DFT results

transition-state theory on r²SCAN+rVV10 run on TiN(100) (clean surface), MoO2Cl2 adsorbed on a full inhibitor layer of pivalic acid (bound by tBuCOOH → C5H9O2* + ½ H2; 3.9 per nm²), 1.78 nm² slab cell, gas phase at 10 Pa (remark: not checked against measurements; the adsorbed precursor is ionized, so this holds only at about one per cell; the reference layer relaxed to a lower form; with estimated vibrations) finished: log10 of the equilibrium fractional coverage by the intact molecule, ignoring reactions (400 °C) = -8.4
ωB97M-V//ωB97X-D3(BJ) run on reactant complex of the gas-phase addition MoO2(acac)2 + H2O → MoO(acac)2(OH)2, singlet; acac: acetylacetonate (remark: not checked against measurements) finished: enthalpy at 298 K relative to the separated reactants = -29.6 kJ/mol
RPBE on rescaled PBEsol geometries run on iridium (Fm-3m, #225), A-type step on the (111) surface, 1 ML high, unreconstructed (remark: the same calculation in r2SCAN+rVV10 missed its lab check) finished: ratio of step energies (this one's per length to that of the B step (close-packed, with a triangular microfacet)) = 1.16, step formation energy per length (extrapolated to an isolated step from terraces 6.3 to 13.3 Å wide) = 213.7 meV/Å
r²SCAN run on a-In–Ga–Zn–O with cation ratio In:Ga:Zn = 5:1:6, O atom (neighbours Ga at 1.80 Å (which has 3 O), Zn at 2.10 Å (4 O), In at 2.32 Å (6 O), In at 2.34 Å (6 O); 2.58 Å from the defect) at an O vacancy (charge +1; the missing O was bonded to 1 In, 1 Ga and 2 Zn; nearest metals Ga at 1.7 Å, Zn at 1.8 Å, Zn at 2.0 Å, In at 2.6 Å and Zn at 3.3 Å) (remark: not checked against measurements; a learned potential made the glass; this form is never the stable one in HSE06) finished: isotropic ¹⁷O hyperfine coupling = -26.4 MHz, principal ¹⁷O hyperfine value (smallest in size) = -16.1 MHz, principal ¹⁷O hyperfine value (middle in size) = -16.3 MHz, principal ¹⁷O hyperfine value (largest in size) = -46.9 MHz
r²SCAN with a full core hole run on low-density a-InGaZnO4 (ρ = 4.75 g/cm³), O atom (neighbours Ga at 1.83 Å (which has 4 O), Zn at 1.86 Å (3 O), Ga at 1.92 Å (3 O); 2.27 Å from the defect) at an O vacancy (charge 0; the missing O was bonded to 1 In, 1 Ga and 1 Zn; nearest metals Ga at 1.5 Å, In at 1.9 Å, Zn at 2.2 Å, Ga at 3.3 Å and Ga at 3.4 Å), 1 eV line broadening, absolute energy scale set by the measured peak of ZnO (remark: not checked against measurements; a learned potential made the glass) finished: peak cross-section of the O K-edge absorption (1st of 2 peaks) = 1.06 Mb, peak cross-section of the O K-edge absorption (2nd of 2 peaks) = 0.95 Mb
r²SCAN with HSE06 band edges run on ferroelectric lithium metaniobate, Li-site Cu, under the most favourable growth conditions for the dopant, Δμ_Cu = 0 eV and Δμ_Li = -3.01 eV relative to the elemental phases (remark: not checked against measurements) finished: formation energy with Fermi level at valence band top (charge +4) = -6.08 eV, formation energy with Fermi level at valence band top (charge +3) = -5.40 eV, formation energy with Fermi level at valence band top (charge +2) = -4.57 eV, formation energy with Fermi level at valence band top (charge +1) = -2.53 eV, formation energy with Fermi level at valence band top (charge 0) = 0.48 eV, formation energy with Fermi level in mid gap = -0.01 eV
rev-vdW-DF2 run on CH3N(CH3)CH2CH on (010)-oriented NiSi with a mixed Ni/Si terminating layer (crystal axes chosen so that b < a < c) finished: net Bader charge on the adsorbate = -1.12 e, work function change on adsorption (one adsorbate per 1.16 nm²) = -0.98 eV, highest harmonic wavenumber of the adsorbate = 3033 cm-1
HSE06 on r²SCAN geometries run on indium gallium oxide (amorphous, 1 In per 2 Ga), Ga atom (bonded to 6 O; 2.85 Å from the defect) at interstitial H (charge -1; as H on metal; nearest metals Ga at 1.8 Å, In at 1.9 Å, In at 2.7 Å, Ga at 2.9 Å and Ga at 3.4 Å) (remark: such values missed their lab check; a learned potential made the glass; usually not the lowest form at this charge) finished: quadrupole coupling C_Q of ⁷¹Ga = 30.0 MHz